Q: What does r2SCAN+SOC give for a neutral silver monovacancy (next to 2 Ag, 6 In and 2 Sn) in Ag3In5Sn (space group Cm, #8) (27-atom supercell)?
A: The density of states within about 0.4 eV of the Fermi level is 0.390 states/eV per atom.

Task: estimate the r²SCAN result for BaCuAgO2 (space group C2/c).
Answer: hole mass (harmonic mean over directions) 0.955 m_e, median energy of the optical transitions 5.449 eV and energy of mixing from BaCu2O2 and BaAg2O2 in the I41/amd structure -10.36 meV/atom